Simulation summary

| Crystal | Theory | Remark | Electron Schottky barrier [eV] | Hole Schottky barrier [eV] |
|---|---|---|---|---|
| germanium monosulfide monolayer on an aluminum(111) electrode | r2SCAN+rVV10 with HSE06 band edges | this method failed a lab check: a barrier's change between two contacts, against spectra | 0.89 | 1.51 |
| LiPd(0001)/gallium fluoride (0001) Schottky contact | r2SCAN+rVV10 with HSE06 band edges | this method failed a lab check: a barrier's change between two metals on one substrate | 0.20 | 7.56 |